According to r2SCAN, Pd6AgAuZn4 [I4/mmm] has a cell length a of 4.154 Å, a lattice parameter c of 20.36 Å, a mass per unit volume of 11.39 g/cm3 and an average nearest-neighbor distance of 2.629 Å.
At the r2SCAN+D3(BJ) level, C20H20S2 [P-1] (at 2 GPa) shows a cell length a of 4.308 Å, a unit-cell parameter b of 7.560 Å, a lattice parameter c of 10.80 Å, a mass per unit volume of 1.554 g/cm3, an average nearest-neighbor distance of 1.174 Å and a shortest bond length from H to its first coordination sphere of 1.079 Å.